Calculated properties

| compound | symmetry | system | method | remark | computed band gap [eV] |
|---|---|---|---|---|---|
| Al$_{8}$FeRh$_{2}$ | Immm | (001)-oriented surface, 5.3 Å slab | PBEsol | not the ground state | 0.0 |
| Mo$_{6}$Nb$_{5}$Ti | Immm | (001)-oriented surface, 6.8 Å slab | HISS | - | 0.0 |
| Au$_{2}$CuSr | R-3m | (10-10)-oriented surface, 3.8 Å slab | r2SCAN+SOC | - | 0.0 |
| CN$_{2}$Pb | Pnma | atomically thin sheet, 1 layer thick | MS1 | - | 2.3 |